Y₄TlIn₃ (P4/mmm, tetragonal) was studied in r2SCAN meta-GGA, where its electronic DOS at the Fermi energy equals 0.54 per eV per atom.